Calculated properties

When the (101) facet of O4SiZn2 (I-42m) (12.1 Å slab) is calculated with BEEF-vdW, the electron affinity χ is 4.60 eV.

When MnFe4Ni15 (P4/mmm) is calculated with PET-OMat-S (machine-learned potential), the formation energy is -0.09 eV/atom.

When KCd2F5 (Immm) is calculated with DFT-HSE06, the theoretical largest energy gap near the Fermi level is 5.465 eV and the theoretical HOMO-LUMO energy gap ΔEHL is 5.465 eV.

We ran DFT-PBEsol on Fe incorporated on the Ni sublattice (next to 6 Pt and 3 Y) in NiPtY (P31m) (1 out of 9) and found that its unit-cell edge length a is 6.807 Å, its lattice constant c is 3.832 Å, its avg. dopant–NN distance (9 neighbors) is 2.616 Å and its relative change in volume per atom is 0.343 %.

When the (100) surface of Fe2CoPdNi2 (C2/m) (15.1 Å film) is calculated with DFT-PBEsol, the ⟨dNN⟩ is 2.421 Å, the extent of the slab's atomic coordinates along the surface normal is 13.52 Å and the smallest interatomic separation is 2.326 Å.

When Ni incorporated on the Cu sublattice in Cu4LaSc (Cmmm) (1 out of 16) is calculated with DFT-r2SCAN, the unit-cell edge length a is 4.232 Å, the b is 7.334 Å, the lattice constant c is 6.923 Å, the avg. dopant–NN distance (7 neighbors) is 2.627 Å and the relative change in volume per atom is -0.439 %.

We ran HISS on CrCsSe2 (R-3m) and found that its net magnetic moment μ is 0.75 μ_B/atom.

When Na2TiF6 (P-31m) is calculated with DFT-PBEsol, the Hill-averaged shear modulus GH is 25.01 GPa, the isotropic Young's modulus in the Voigt–Reuss–Hill (VRH) scheme is 63.58 GPa, the elastic constant C11 is 72.54 GPa, the elastic constant C12 is 27.09 GPa, the elastic constant C13 is 35.24 GPa and the elastic constant C33 is 78.21 GPa.